Crystal; Symmetry; Case; Theory; Remark; Result
EuPd3; -; (111) film, about 7 Å thick, with Y for the outermost Eu; HSE03; -; "electronic density of states near the Fermi level (within about 0.2 eV) 0.363 states/eV per atom; degree of spin polarisation around EF 29.25 %; largest on-site spin moment 6.146 Bohr magnetons"
ordered MgS0.2Te0.8; I-4m2; (1 0 0) surface plane, 9.0 Å thin film; DFT-r2SCAN; doubtful: the cells may differ in a second way, such as a distortion that only some of them made, so their differences needn't come from the stated change; ionization potential (IP) 6.01 eV
ScZrZn2; Cmcm; (0 1 0) surface plane, 4.7 Å thin film; DFT-HSE06; -; electronic density of states near the Fermi level (within about 0.2 eV) 0.721 states/eV per atom
V2Pt9Zn; P4/mmm; v_Pt^{×} (site 3 of 4), supercell of 48 atoms; DFT-r2SCAN; -; "average outward displacement of the defect's nearest neighbors -0.068 angstrom; largest host-atom relaxation distance 0.094 angstrom"
Ca2AgAl7; P-4m2; Cd_Ag, 1 out of 4; SOGGA; doubtful: it includes the strain energy of another functional's geometry; substitutional energy 0.26 eV
ULa2O6; P-3m1; (11-20) surface, 5.9 Å film; DFT-r2SCAN; -; surface energy per unit area 0.80 J/m²
Al5BN3As3; P3m1; B_Al^{×} (site 1 of 5), 48-atom supercell, referenced to the pure elements; DFT-HSE06; doubtful: it includes the strain energy of another functional's geometry; formation energy E_f 4.24 eV
MgSc2TaN4; P2/m; Mo_Ta, 1 out of 4; r2SCAN+SOC; doubtful: it includes the strain energy of another functional's geometry; substitutional energy 2.05 eV
Sr2Pd; -; (001)-oriented film, roughly 10 Å in thickness, outermost Sr sites occupied by Ca; DFT-HSE06; -; calculated band-gap energy 0.00 eV
In4GaAlAs6; C222; Sn_In (site 1 of 2), 1 out of 8; DFT-HSE06; doubtful: it includes the strain energy of another functional's geometry; substitutional energy 1.32 eV
La2ZnSi; P21/m; (0 1 0) surface plane, 6.2 Å thin film; r2SCAN+SOC; -; electronic density of states near the Fermi level (within about 0.2 eV) 0.945 states/eV per atom
MgCd4S3Se2; R3m; (11-20) surface, 4.2 Å film; r2SCAN+D3(BJ); -; ionization potential (IP) 6.20 eV
V6PtAl; Pm-3; Al_Pt^{×}, supercell of 32 atoms; DFT-r2SCAN; -; "average outward displacement of the defect's nearest neighbors -0.016 angstrom; largest host-atom relaxation distance 0.051 angstrom"
Sr2FeO3; Immm; -; DFT-r2SCAN; -; formation energy per atom -2.48 eV atom⁻¹
Y2Ni4CuP3; P-4m2; neutral Cu vacancy, 40-atom cell, from the pure elements; MACE-MPA-0 (machine-learned potential); -; formation energy E_f -0.43 eV
BaMgGaSn2; I-4m2; -; DFT-r2SCAN; -; formation energy per atom -0.46 eV atom⁻¹